Relaxed structures from a DFT study of one Ar atom in amorphous Na2Si2O5

They can include metastable forms, forms that only their symmetry keeps from distorting, and reference structures, such as a clean host or a free molecule. Many lattices were held, and may come from another functional. Learned potentials proposed many of the starting structures, and made any amorphous part.

A cell of the film with one added Ar (1 Ar, 24 Na, 60 O and 24 Si atoms), relaxed in r2SCAN+rVV10:
109
Lattice="11.2105 -0.1747 -0.1091 -0.1745 11.1245 -0.1094 -0.1014 -0.1019 11.551" pbc="T T T"
Si 7.409 4.896 -0.01
O 6.481 6.342 0.086
Na 9.245 8.065 0.278
Na 0.565 1.412 0.388
Si 2.073 4.44 0.644
O 1.426 10.319 0.611
Na 5.967 2.675 0.689
Na 9.854 3.54 1.075
O 5.954 8.682 1.28
O 1.28 3.312 1.422
O 7.629 4.189 1.394
O 8.557 0.145 1.454
Si 6.316 7.088 1.507
O 2.765 5.51 1.717
Na 3.306 1.598 1.891
O 10.917 8.485 1.855
Si 0.54 9.992 1.976
O 5.247 0.074 2.074
Na 0.682 6.661 2.119
O 11.089 0.065 2.223
O 7.792 7.083 2.212
O 5.205 6.357 2.42
Si 5.434 9.745 2.449
O 4.686 3.709 2.502
Si 9.574 0.588 2.646
Si 4.101 5.163 2.628
O 9.694 2.121 2.994
O 4.129 8.923 3.011
O 1.672 10.003 3.163
Na 8.241 3.834 3.496
O 9.956 6.079 3.467
Na 5.412 1.819 3.552
Na 0.761 2.973 3.642
Si 8.454 6.784 3.683
O 6.505 9.727 3.681
Si 2.796 9.085 3.844
O 8.938 10.897 3.919
O 2.846 1.963 4.108
O 2.083 7.627 4.066
O 3.633 5.477 4.228
O 8.717 8.311 4.26
Na 10.982 8.27 4.35
O 1.003 5.355 4.535
Si 7.915 9.728 4.481
O 7.627 5.882 4.678
Na 5.778 4.768 4.885
Si 10.602 5.383 4.914
Si 2.334 6.207 4.858
O 6.935 2.7 5.045
O 10.02 3.941 5.179
Na 9.066 1.959 5.27
O 3.182 9.731 5.288
Si 3.189 1.864 5.627
O 4.784 1.419 5.917
O 10.447 6.536 5.997
Ar 5.5 7.541 5.96
O 7.672 9.933 6.03
O 0.562 9.693 6.11
Si 2.009 10.259 6.318
Na 5.434 10.412 6.283
O 2.252 0.774 6.438
Si 6.194 2.248 6.384
O 2.529 6.574 6.431
O 3.01 3.269 6.504
Na 9.85 10.532 6.539
Na 8.588 4.766 6.785
Na 8.422 7.711 6.861
O 5.548 3.655 7.05
O 6.985 1.437 7.486
Si 4.049 3.665 7.69
Na -0.021 7.993 7.727
O 2.573 9.865 7.795
Si 2.937 6.477 7.996
O 3.877 5.189 8.205
O 9.421 9.108 8.317
Na 7.395 10.446 8.356
O 8.025 6.268 8.538
O 3.845 7.709 8.508
O 10.438 0.459 8.633
Na 1.473 0.652 8.586
O 5.12 10.077 8.622
O 9.623 4.17 8.805
Si 3.748 9.335 8.788
O 3.9 2.654 8.919
O 1.613 6.36 8.904
Na 5.93 5.858 9.294
Si 10.141 10.162 9.259
Na 5.642 1.258 9.355
Na 8.127 2.499 9.392
Si 9.154 5.562 9.422
Na 10.895 2.541 9.462
O 10.481 6.605 9.683
O 0.511 9.805 9.672
O 1.688 1.978 10.218
Si 0.765 6.493 10.296
O 3.088 9.54 10.29
Si 3.192 2.436 10.434
O 6.613 3.913 10.403
O 7.307 0.438 10.592
Si 1.556 9.351 10.811
O 9.455 10.226 10.769
O 8.763 5.433 11.043
O 1.335 7.771 11.132
O 4.173 1.46 11.215
O 9.575 1.742 11.235
O 3.155 3.93 11.159
O 0.873 5.263 11.34
Na 5.169 10.604 11.261
Si 8.69 0.417 11.389

A cell of the film with one added Ar (1 Ar, 24 Na, 60 O and 24 Si atoms), relaxed in r2SCAN+rVV10:
109
Lattice="11.2105 -0.1747 -0.1091 -0.1745 11.1245 -0.1094 -0.1014 -0.1019 11.551" pbc="T T T"
Si 7.428 4.823 0.011
O 6.433 6.208 0.161
Na 9.285 8.015 0.28
Na 0.567 1.406 0.418
Si 2.068 4.454 0.634
O 1.427 10.338 0.613
Na 6.106 2.512 0.675
Na 9.911 3.53 1.098
O 5.95 8.595 1.32
O 1.239 3.349 1.411
O 7.685 4.099 1.399
O 8.539 0.188 1.474
Si 6.305 7.002 1.559
O 2.773 5.502 1.719
O 10.928 8.461 1.828
Na 3.347 1.625 1.887
O 5.263 0.028 2.044
Si 0.534 9.978 1.969
Na 0.679 6.643 2.126
O 11.061 0.031 2.245
O 7.784 7.004 2.251
Si 5.426 9.7 2.441
O 4.652 3.646 2.463
O 5.213 6.289 2.506
Si 4.09 5.102 2.639
Si 9.565 0.605 2.671
O 9.737 2.133 3.025
O 4.111 8.898 3.003
O 1.662 9.974 3.157
Na 5.461 1.811 3.534
Na 8.272 3.862 3.513
O 9.928 6.073 3.515
Na 0.775 2.974 3.652
Si 8.448 6.819 3.736
O 6.471 9.71 3.698
Si 2.781 9.051 3.834
O 2.076 7.588 4.046
O 9.047 -0.17 4.058
O 2.84 1.925 4.119
O 3.609 5.407 4.236
O 8.755 8.373 4.196
Na 10.989 8.268 4.323
Si 7.891 9.736 4.48
O 0.991 5.333 4.565
O 7.609 6.031 4.818
Si 2.333 6.18 4.858
O 6.932 2.787 5.029
Na 5.78 4.886 4.954
Si 10.6 5.398 4.957
O 9.988 3.971 5.226
Na 9.06 1.988 5.292
O 3.157 9.693 5.284
Si 3.219 1.854 5.632
O 4.827 1.438 5.898
O 10.492 6.577 6.015
O 0.503 9.781 6.014
O 7.624 9.886 6.032
Na 5.366 10.338 6.143
Si 1.971 10.253 6.287
Si 6.215 2.297 6.368
O 2.578 6.587 6.412
O 2.331 0.755 6.483
O 3.018 3.266 6.496
Na 9.804 10.552 6.529
Na 8.562 4.736 6.819
Na 8.398 7.686 6.862
O 5.542 3.675 7.071
O 7.069 1.521 7.45
Si 4.035 3.678 7.693
Na 0.001 8.064 7.725
O 2.418 9.734 7.767
Si 2.975 6.522 7.98
O 3.865 5.201 8.217
O 9.407 9.135 8.303
Na 7.355 10.555 8.256
O 3.923 7.75 8.445
O 8.047 6.202 8.521
O 4.983 10.239 8.466
O 10.4 0.489 8.638
Na 1.447 0.649 8.58
Si 3.697 9.375 8.714
O 9.691 4.159 8.841
O 3.882 2.668 8.92
O 1.644 6.453 8.89
Na 5.684 1.367 9.344
Na 5.963 5.723 9.294
Si 10.106 10.188 9.262
Na 8.213 2.475 9.37
Si 9.18 5.544 9.434
Na 10.94 2.543 9.525
O 10.486 6.619 9.69
O 0.477 9.84 9.688
Ar 6.861 8.471 10.041
O 1.708 1.924 10.246
O 3.072 9.565 10.239
Si 0.783 6.532 10.281
Si 3.201 2.426 10.442
O 6.667 3.832 10.408
O 7.291 0.492 10.615
Si 1.548 9.384 10.8
O 9.421 10.24 10.774
O 3.137 3.924 11.15
O 8.748 5.441 11.05
O 1.339 7.805 11.13
O 4.206 1.476 11.217
Na 5.109 10.621 11.224
O 9.593 1.745 11.253
O 0.897 5.296 11.316
Si 8.68 0.44 11.405

A cell of the film with one added Ar (1 Ar, 24 Na, 60 O and 24 Si atoms), relaxed in r2SCAN+rVV10:
109
Lattice="11.2105 -0.1747 -0.1091 -0.1745 11.1245 -0.1094 -0.1014 -0.1019 11.551" pbc="T T T"
Si 7.387 4.824 0.052
O 6.493 6.279 0.205
Na 0.571 1.359 0.314
Na 9.387 7.966 0.269
Si 2.15 4.331 0.488
O 1.472 10.256 0.612
Na 5.927 2.586 0.664
Na 9.775 3.395 1.07
O 1.324 3.249 1.295
O 7.608 4.084 1.441
O 5.989 8.615 1.355
O 8.597 0.186 1.477
O 2.812 5.437 1.55
Ar 10.848 5.684 1.563
Si 6.29 7.011 1.626
Na 1.773 7.371 1.712
Na 3.319 1.561 1.879
O 11.01 8.491 1.904
Si 0.582 10.024 2.011
O 5.275 0.036 2.064
O 11.126 0.089 2.239
O 4.651 3.602 2.433
O 5.115 6.287 2.472
O 7.664 6.955 2.482
Si 5.455 9.72 2.475
Si 4.052 5.044 2.568
Si 9.609 0.621 2.678
O 9.756 2.151 3.036
O 4.13 8.889 2.998
O 1.749 10.021 3.17
Na 5.468 1.811 3.535
Na 8.323 3.851 3.549
Na 0.804 3.037 3.573
O 6.482 9.752 3.745
O 9.634 5.976 3.87
Si 2.829 9.068 3.88
O 9.102 -0.174 4.05
Si 8.255 6.843 4.008
O 2.111 7.596 4.025
O 2.817 1.938 4.104
O 3.462 5.311 4.123
Na 10.971 8.091 4.301
O 8.729 8.396 4.321
Si 7.906 9.793 4.529
O 0.868 5.388 4.678
Si 2.272 6.153 4.822
Na 5.661 4.879 4.94
O 6.908 2.799 5.044
O 7.32 6.255 5.137
Si 10.494 5.345 5.188
O 3.242 9.67 5.322
Na 9.017 1.923 5.398
O 9.936 3.893 5.451
Si 3.179 1.838 5.618
O 4.79 1.438 5.894
O 0.6 9.622 6.039
O 7.659 10.033 6.069
Na 5.412 10.384 6.232
O 2.688 6.55 6.34
O 10.411 6.512 6.253
Si 2.031 10.199 6.316
O 2.291 0.708 6.436
Si 6.169 2.312 6.374
O 2.958 3.226 6.513
Na 9.895 10.452 6.523
Na 8.335 4.727 6.905
O 5.482 3.706 7.038
Na 8.318 7.669 6.98
O 6.994 1.532 7.476
Si 3.992 3.631 7.701
Na -0.007 8.071 7.772
O 2.551 9.778 7.801
Si 2.971 6.491 7.925
O 3.729 5.117 8.291
O 9.401 9.098 8.349
Na 7.409 10.478 8.32
O 3.968 7.667 8.421
Na 1.47 0.623 8.549
O 10.452 0.432 8.628
O 5.12 10.076 8.577
O 7.966 6.256 8.659
O 1.582 6.593 8.736
O 9.572 4.138 8.829
Si 3.78 9.282 8.752
O 3.938 2.546 8.873
Na 5.682 1.191 9.334
Si 10.14 10.149 9.276
Na 8.122 2.486 9.417
Na 10.92 2.55 9.435
Na 5.884 5.807 9.377
Si 9.122 5.518 9.474
O 10.472 6.54 9.738
O 0.518 9.781 9.67
O 1.72 1.927 10.175
Si 0.805 6.456 10.17
O 3.112 9.427 10.263
Si 3.249 2.294 10.39
O 6.577 3.863 10.456
O 7.33 0.365 10.597
Si 1.573 9.311 10.786
O 9.504 10.202 10.809
O 1.141 5.106 10.957
O 4.194 1.263 11.136
O 8.733 5.355 11.088
O 1.338 7.714 11.098
O 9.586 1.704 11.183
O 3.331 3.747 11.167
Na 5.213 10.501 11.249
Si 8.711 0.385 11.396

A cell of the film with one added Ar (1 Ar, 24 Na, 60 O and 24 Si atoms), relaxed in r2SCAN+rVV10:
109
Lattice="11.2105 -0.1747 -0.1091 -0.1745 11.1245 -0.1094 -0.1014 -0.1019 11.551" pbc="T T T"
Si 7.424 4.915 -0.058
O 6.475 6.349 0.038
Na 9.217 8.045 0.265
Na 0.561 1.372 0.355
Na 5.989 2.68 0.628
Si 2.065 4.419 0.585
O 1.423 10.306 0.586
Na 9.861 3.548 1.061
O 5.924 8.684 1.239
O 7.639 4.205 1.347
O 1.267 3.292 1.362
O 8.517 0.178 1.471
Si 6.285 7.089 1.46
O 2.742 5.488 1.665
Na 3.351 1.591 1.849
O 10.905 8.472 1.802
Si 0.519 9.981 1.944
O 5.224 0.075 2.023
Na 0.665 6.661 2.071
O 11.054 0.043 2.211
O 7.753 7.092 2.174
O 4.67 3.69 2.447
O 5.173 6.344 2.358
Si 5.406 9.749 2.406
Si 9.559 0.62 2.644
Si 4.081 5.143 2.576
O 9.738 2.153 2.977
O 4.103 8.923 2.968
O 1.642 9.985 3.141
O 9.904 6.138 3.433
Na 5.507 1.818 3.485
Na 8.248 3.897 3.453
Na 0.823 2.953 3.581
O 6.468 9.753 3.649
Si 8.416 6.868 3.656
Si 2.771 9.061 3.804
O 9.048 -0.136 4.048
O 2.053 7.603 4.012
O 2.879 1.879 4.081
O 8.742 8.409 4.139
O 3.603 5.458 4.17
Na 10.977 8.347 4.318
Si 7.881 9.765 4.447
O 0.96 5.344 4.518
O 7.554 6.069 4.712
Si 2.309 6.189 4.812
Na 5.769 4.829 4.886
Si 10.556 5.467 4.876
O 6.987 2.765 5
O 9.872 4.076 5.133
Na 9.112 2.028 5.226
O 3.157 9.671 5.263
Si 3.303 1.825 5.582
O 4.905 1.395 5.836
O 10.492 6.645 5.939
O 0.513 9.849 6.049
O 7.617 9.873 6.003
Na 5.381 10.309 6.166
Si 6.287 2.242 6.334
Si 2.008 10.261 6.288
O 3.169 3.27 6.394
O 2.559 6.564 6.376
O 2.44 0.75 6.486
Na 9.765 10.594 6.559
Na 8.453 4.754 6.767
Na 8.4 7.716 6.811
Ar 0.358 2.863 7.034
O 5.651 3.624 7.068
O 7.108 1.432 7.417
Si 4.129 3.658 7.644
Na -0.009 8.069 7.713
O 2.471 9.729 7.76
Si 2.993 6.477 7.934
O 3.937 5.188 8.131
O 9.375 9.116 8.317
Na 7.348 10.426 8.316
O 3.931 7.705 8.418
O 8.035 6.274 8.493
O 5.041 10.141 8.531
Na 1.416 0.611 8.559
O 10.385 0.463 8.697
Si 3.718 9.319 8.726
O 9.608 4.153 8.788
O 3.897 2.656 8.864
O 1.688 6.372 8.873
Na 5.67 1.278 9.29
Na 5.951 5.882 9.258
Si 10.091 10.15 9.283
Na 8.155 2.468 9.354
Si 9.164 5.565 9.375
Na 10.88 2.556 9.58
O 10.516 6.583 9.589
O 0.467 9.784 9.673
O 1.7 1.939 10.185
Si 0.788 6.477 10.236
O 3.065 9.499 10.237
Si 3.199 2.42 10.38
O 6.642 3.924 10.352
O 7.287 0.431 10.58
Si 1.538 9.328 10.787
O 9.416 10.201 10.802
O 8.773 5.477 11.003
O 3.152 3.915 11.105
O 1.324 7.745 11.11
O 4.199 1.462 11.157
Na 5.12 10.61 11.211
O 9.555 1.728 11.255
O 0.869 5.231 11.264
Si 8.659 0.41 11.398

A cell of the film (24 Na, 60 O and 24 Si atoms), relaxed in r2SCAN+rVV10:
108
Lattice="11.2105 -0.1747 -0.1091 -0.1745 11.1245 -0.1094 -0.1014 -0.1019 11.551" pbc="T T T"
Si 7.431 4.886 -0.005
O 6.51 6.336 0.089
Na 9.243 8.066 0.282
Na 0.561 1.407 0.398
Si 2.067 4.436 0.627
O 1.424 10.319 0.612
Na 5.995 2.654 0.706
Na 9.868 3.545 1.08
O 5.96 8.671 1.279
O 1.249 3.326 1.407
O 7.646 4.185 1.404
O 8.55 0.161 1.469
Si 6.316 7.076 1.51
O 2.756 5.5 1.706
Na 3.322 1.587 1.886
O 10.92 8.473 1.852
Si 0.536 9.985 1.978
O 5.255 0.068 2.067
Na 0.675 6.65 2.113
O 11.074 0.048 2.241
O 7.775 7.068 2.245
O 5.195 6.337 2.401
Si 5.433 9.737 2.443
O 4.674 3.686 2.476
Si 4.095 5.142 2.611
Si 9.567 0.598 2.664
O 9.712 2.131 3.007
O 4.122 8.918 2.995
O 1.669 9.996 3.164
Na 8.247 3.856 3.506
O 9.919 6.073 3.498
Na 5.421 1.816 3.559
Na 0.761 2.977 3.639
Si 8.437 6.817 3.723
O 6.491 9.717 3.686
Si 2.794 9.07 3.833
O 8.899 10.937 3.947
O 2.079 7.611 4.042
O 2.853 1.948 4.107
O 3.629 5.458 4.21
O 8.748 8.356 4.233
Na 10.989 8.269 4.347
O 0.995 5.352 4.542
Si 7.898 9.735 4.488
O 7.587 5.997 4.773
Si 2.338 6.198 4.842
Na 5.77 4.827 4.926
Si 10.597 5.392 4.933
O 6.936 2.737 5.043
O 9.998 3.958 5.198
Na 9.064 1.972 5.283
O 3.179 9.698 5.287
Si 3.205 1.853 5.625
O 4.805 1.417 5.909
O 10.468 6.554 6.007
O 7.636 9.896 6.039
O 0.549 9.713 6.095
Si 2.007 10.245 6.311
Na 5.403 10.358 6.254
O 2.286 0.757 6.446
Si 6.206 2.259 6.38
O 2.574 6.579 6.405
O 3.017 3.259 6.499
Na 9.828 10.533 6.543
Na 8.553 4.769 6.787
Na 8.388 7.708 6.865
O 5.548 3.654 7.061
O 7.019 1.457 7.474
Si 4.046 3.66 7.692
Na -0.02 8.018 7.73
O 2.547 9.822 7.79
Si 2.973 6.497 7.971
O 3.867 5.182 8.211
O 9.404 9.116 8.326
O 3.923 7.718 8.445
Na 7.378 10.452 8.355
O 10.43 0.465 8.642
Na 1.467 0.645 8.583
O 8.024 6.261 8.553
O 5.097 10.122 8.61
O 9.629 4.162 8.795
Si 3.751 9.334 8.771
O 3.897 2.646 8.918
O 1.649 6.436 8.887
Na 5.935 5.839 9.309
Si 10.13 10.167 9.268
Na 5.669 1.291 9.36
Na 8.152 2.491 9.385
Si 9.165 5.552 9.419
Na 10.908 2.546 9.491
O 10.494 6.596 9.655
O 0.502 9.807 9.676
O 1.695 1.955 10.226
Si 0.778 6.505 10.274
O 3.082 9.505 10.275
Si 3.198 2.421 10.435
O 6.632 3.898 10.413
O 7.307 0.436 10.601
Si 1.549 9.348 10.811
O 9.454 10.229 10.785
O 8.789 5.417 11.045
O 1.316 7.772 11.145
O 4.187 1.453 11.213
O 9.574 1.744 11.245
O 3.158 3.914 11.159
Na 5.158 10.603 11.247
O 0.892 5.257 11.294
Si 8.687 0.421 11.402
